First-principles data

## orthorhombic TaTiIr10 intermetallic in Pmmm, -2% biaxial strain in the (001) plane
r2SCAN meta-GGA results
longest Ti bond length in the first coordination shell: 2.754 Å
out-of-plane strain ε⊥ for the (001) orientation: 1.762 %

## monoclinic TiCo5 intermetallic in Cm, +0.75% biaxial strain in the (010) plane
DFT (PBEsol) results
longest Ti bond length in the first coordination shell: 2.580 Å
out-of-plane strain ε⊥ for the (010) orientation: -0.809 %

## orthorhombic TiMoGe (titanium molybdenum germanide) in Pnma, at 7.5 GPa
r2SCAN meta-GGA results
longest Ti bond length in the first coordination shell: 3.013 Å
volumetric change: -3.707 %

## orthorhombic TiPd martensite, -0.5% uniaxial strain along [001]
r2SCAN meta-GGA results
longest Ti bond length in the first coordination shell: 3.025 Å
avg. transverse strain εT: 0.157 %

## orthorhombic TiCu2 intermetallic in Cmcm, -0.75% uniaxial strain along [001]
r2SCAN meta-GGA results
longest Ti bond length in the first coordination shell: 2.895 Å
avg. transverse strain εT: 0.169 %

## orthorhombic CdTiO3 (cadmium titanium oxide) in Pnma
r2SCAN meta-GGA results
longest Ti bond length in the first coordination shell: 1.975 Å

## TiNb11 in Immm, at 2 GPa
r2SCAN meta-GGA results
longest Ti bond length in the first coordination shell: 2.857 Å
volumetric change: -1.145 %

## orthorhombic TiRhPtCu intermetallic in Pmmm, at 4.5 GPa
r2SCAN meta-GGA results
longest Ti bond length in the first coordination shell: 2.780 Å
volumetric change: -1.895 %

## Hf2TiTe6 in C2/m, +2% biaxial strain in the (100) plane
r²SCAN+D3(BJ) results
longest Ti bond length in the first coordination shell: 2.809 Å
out-of-plane strain ε⊥ for the (100) orientation: -2.225 %

## TiZr2C2 in Immm, +2% biaxial strain in the (001) plane
r2SCAN meta-GGA results
longest Ti bond length in the first coordination shell: 2.235 Å
out-of-plane strain ε⊥ for the (001) orientation: -0.782 %

## orthorhombic TiV2W intermetallic in Immm, -2% biaxial strain in the (100) plane
r2SCAN meta-GGA results
longest Ti bond length in the first coordination shell: 3.158 Å
out-of-plane strain ε⊥ for the (100) orientation: 1.960 %

## triclinic Ti10ON in P-1
r2SCAN meta-GGA results
longest Ti bond length in the first coordination shell: 2.089 Å

## monoclinic TiNbSi4 (titanium niobium silicide) in C2/m, -1.5% biaxial strain in the (001) plane
r2SCAN meta-GGA results
longest Ti bond length in the first coordination shell: 2.791 Å
out-of-plane strain ε⊥ for the (001) orientation: 0.972 %

## monoclinic Ti2WAl2 intermetallic in C2/m, at 10 GPa
r2SCAN meta-GGA results
longest Ti bond length in the first coordination shell: 3.271 Å
volumetric change: -5.934 %

## orthorhombic ordered Zr0.75Ti0.25Se2 in Cmmm, +1.5% uniaxial strain along [010]
HSE06 hybrid DFT results
longest Ti bond length in the first coordination shell: 2.722 Å
avg. transverse strain εT: -0.243 %

## orthorhombic TiMnV4Mo2 intermetallic in Pmmn
r2SCAN meta-GGA results
longest Ti bond length in the first coordination shell: 3.095 Å

## orthorhombic TiPdGe (titanium palladium germanide) in Pnma, -0.5% uniaxial strain along [001]
r2SCAN meta-GGA results
longest Ti bond length in the first coordination shell: 3.390 Å
avg. transverse strain εT: 0.162 %

## monoclinic BaCdTiSe4 (barium cadmium titanium selenide) in P21/m, +1% biaxial strain in the (100) plane
r2SCAN meta-GGA results
longest Ti bond length in the first coordination shell: 2.393 Å
out-of-plane strain ε⊥ for the (100) orientation: -0.736 %

## TiSnS2Se2 in C2/m, +0.8% biaxial strain in the (100) plane
r²SCAN+rVV10 results
longest Ti bond length in the first coordination shell: 2.574 Å
out-of-plane strain ε⊥ for the (100) orientation: -1.019 %

## orthorhombic TiTa2NiSi4 (titanium tantalum nickel silicide) in Pmm2, at 3 GPa
DFT (PBEsol) results
longest Ti bond length in the first coordination shell: 2.864 Å
volumetric change: -1.817 %

## orthorhombic TiNb2 intermetallic in Cmcm, +1% biaxial strain in the (100) plane
r2SCAN meta-GGA results
longest Ti bond length in the first coordination shell: 3.303 Å
out-of-plane strain ε⊥ for the (100) orientation: -1.173 %

## orthorhombic ordered Ti4Si0.5Ge0.5C2S in Imm2
r2SCAN meta-GGA results
longest Ti bond length in the first coordination shell: 2.150 Å

## orthorhombic CrTi2HfN4 (chromium titanium hafnium nitride) in Cmmm, -0.5% uniaxial strain along [010]
DFT (PBEsol) results
longest Ti bond length in the first coordination shell: 2.126 Å
avg. transverse strain εT: 0.085 %